{"compound": "TlInAsBr", "space_group": "Fmmm, orthorhombic", "method": "GGA-PBE", "E_form [eV per atom]": -0.3}